Task: estimate the DFT-r2SCAN result for tetragonal scheelite BiVO₄.
Answer: volumetric mass density 7.06 g/cm3, decomposition energy (negative if stable) -61 meV atom⁻¹ and cohesive energy per atom 5.17 eV/atom
As measured, BiVO4 (pucherite, Pbcn) has a density of 6.63 g/cm³ (calculated from unit cell, X-ray).

Task: estimate the DFT-r2SCAN result for Ta₄MoC₄ (space group I4/m).
Answer: volumetric mass density 13.46 g/cm3, decomposition energy (negative if stable) -11 meV atom⁻¹, cohesive energy per atom 8.13 eV/atom and DOS(E_F) 0.24 per eV per atom